At the WC level, Fe<sub>5</sub>Si (P-3m1) (biaxial ε<sub>∥</sub> = +0.5%, (0001) plane) shows a density of states N(E) averaged over approximately E<sub>F</sub> ± 0.2 eV of 0.742 states/eV per atom, a spin polarisation near the Fermi level of -22.63 %, a largest local magnetic moment (spin contribution) of 2.374 μ_B, a strain energy of 0.682 meV per atom and an average in-plane stress (σ<sub>xx</sub> + σ<sub>yy</sub>)/2 (tensile > 0) of 2.315 GPa.

According to HSE06, Co<sub>2</sub>Mn (I4/mcm) has a calculated band-gap energy of 0.00 eV.

According to HSE06, sinoite (Si<sub>2</sub>N<sub>2</sub>O) (strained +1.2% in shear between [100] and [010]) has a calculated band-gap energy of 6.61 eV.

At the PET-OMat-S (machine-learned potential) level, Mo<sub>3</sub>Ru<sub>4</sub>Ti (I4/mmm) shows a Hill shear modulus of 52.81 GPa, a Young's modulus (Voigt–Reuss–Hill average) of 147.7 GPa, an elastic stiffness c11 of 295.4 GPa, an elastic stiffness c12 of 195.1 GPa, an elastic stiffness c13 of 233.7 GPa and an elastic stiffness c33 of 276.7 GPa.

At the PET-OMAD-S (machine-learned potential) level, ScAuGa (P-62m) shows a formation energy per atom of -0.78 eV/atom.

According to r2SCAN, Ta<sub>6</sub>MoCo<sub>5</sub> (Immm) (remark: not the ground state) has a net spin moment of 0.71 Bohr magnetons per atom.

According to vdW-DF-cx, SrRhIrGe<sub>2</sub> (I-4m2) has an average volume per atom of 18.9 Å³ per atom.

At the MACE-MPA-0 (machine-learned potential) level, Ti<sub>4</sub>CdAu (Pmmn) shows a bulk elastic modulus of 113 GPa.

At the r2SCAN level, In<sub>5</sub>GaP<sub>3</sub>Sb<sub>3</sub> (Pmm2) (using the In<sub>5</sub>GaAs<sub>3</sub>Sb<sub>3</sub> cell parameters) shows a reflectivity R(λ = 589 nm) of 37.95 %, an index of refraction at 589 nm of 3.863, an index of refraction at 193 nm of 0.943 and an extinction coefficient κ (λ = 193 nm) of 2.180.

According to r2SCAN+D3(BJ), C<sub>22</sub>I<sub>14</sub> (C2/m) has a mean distance between the I site and its first-shell neighbors of 2.088 Å.

At the HSE06 level, B<sub>5</sub>P<sub>2</sub>Bi<sub>2</sub>Sb (R3m) (biaxial ε<sub>∥</sub> = -3.6%, (11-20) plane) (remark: doubtful: the gap is so narrow that the bands may be crossed or inverted) shows a calculated band-gap energy of 0.13 eV.

According to r2SCAN+D3(BJ), CSe (P2<sub>1</sub>3) (remark: doubtful: two programs disagree under rev-vdW-DF2) has an average volume per atom of 29.3 Å³ per atom.